Calculations on a silicon-on-gallium substitution in monoclinic Ga₂O₃ (tetrahedral Ga site, charge +1, no free-carrier scattering, 1e20 defects/cm³) with r2SCAN + T-matrix and Boltzmann transport (remark: this method missed its lab check on dopants that give free carriers; the defect's scattering is probably a little low) yield a mean defect-induced phonon scattering rate at 1.5 THz of 1.4 ns⁻¹, a mean defect-induced phonon scattering rate at 2 THz of 10 ns⁻¹, a mean defect-induced phonon scattering rate at 3 THz of 48 ns⁻¹, a mean defect-induced phonon scattering rate at 4 THz of 59 ns⁻¹ and a mean defect-induced phonon scattering rate at 6 THz of 65 ns⁻¹. Calculations on adsorbed AlH₂(CH₃) on Al-terminated RuAl(100) with r2SCAN+rVV10//rev-vdW-DF2 (remark: the same calculation in rev-vdW-DF2 missed its lab check) yield a binding energy to the surface (negative if bound) of -2.67 eV and a formation energy relative to Al(s), CH₄(g) and H₂(g) of -0.92 eV. With r2SCAN on HSE06 geometries, we obtain for the complex formed by substitutional aluminum and substitutional nitrogen in diamond cubic Si (charge -1, spin 1/2, about Cs symmetry, nucleus: Al with 1 N at 1.95 Å and 3 Si at 2.45 to 2.50 Å, part of the defect, 3.67 Å from the atom with the most spin) (remark: the isotropic part lacks core polarization) an isotropic hyperfine parameter a for ²⁷Al of -4.50 MHz and an axial part b of the aluminum-27 hyperfine interaction (A∥ = A_iso + 2b) of 0.71 MHz. Calculations on the complex formed by a lanthanum-on-zirconium substitution and hydrogen in an interstitial position in monoclinic ZrO₂ (charge 0, C1 symmetry) with HSE06 at r2SCAN's lattice (remark: the structure may be metastable in r2SCAN) yield a d(H–O) at the defect of 0.976 Å and a d(H···O) from the defect H to the closest acceptor it faces of 1.815 Å. Calculations on a bilayer of WSSe (Se-W-S from the bottom) on WSSe (S-W-Se from the bottom) in AbA BaB stacking (sites lettered from the bottom, anions in capitals) with optB86b-vdW (remark: not checked against measurements) yield an interlayer shear mode frequency in the rigid-layer approximation of 17.0 cm-1 and a wavenumber of the rigid-layer breathing mode of 27.8 cm-1. Calculations on the reaction HfCl4 → HfCl3* + Cl* at a full inhibitor layer of butanethiol (bound by BuSH → C4H9S* + H*; 4.4 per nm²) on clean NiSi(010) facet (space group No. 62 in the Pnma setting, shortest lattice vector b) (1.13 nm² cell) with r2SCAN+rVV10 (remark: not checked against measurements; from a constrained structure, not a true saddle; the slab has a lower form) yield a transition-state level, with the zero of energy at the separated reactants of 0.19 eV, a barrier height measured from the adsorbed state of 0.81 eV and a ΔETS, inhibited minus uninhibited surface, each at its best site of 1.93 eV. Calculations on a Cl atom (in CH3Cl2Si; bonded to Si) of reacted SiMeCl3 (split into CH3Cl2Si (on Ir and O) and Cl (on Ir)) on p(2×2)-O/Ir(111) (0.25 ML, fcc hollow) (coverage 0.98 per nm²) with PBEsol ΔSCF on r2SCAN+rVV10 geometries (remark: not checked against measurements; other products may be lower) yield a core-level Cl 2p3/2 binding-energy shift (relative to Cl bonded to Si in gaseous SiMeCl3, after adding the adsorbate-free surface's work function) of -1.18 eV. With HSE06 on r2SCAN geometries (VASP), we obtain for B substituting for Si at the (0001) single Shockley-type stacking fault, (3,1) in Zhdanov notation, in SiC [P6₃mc] (4H polytype, Zhdanov numbers counted towards the Si face, charge -1) (remark: not checked against measurements; uncertain by about 0.005 eV from the potential step across the fault) a segregation energy (on the site nearest the fault plane, negative if bound, from the bulk's hexagonal site, from the side of the polar fault on which the guest's energy is lower) of -0.012 eV and a segregation energy (on the lowest site near the fault, negative if bound, from the bulk's hexagonal site, from the side of the polar fault on which the guest's energy is lower) of -0.056 eV.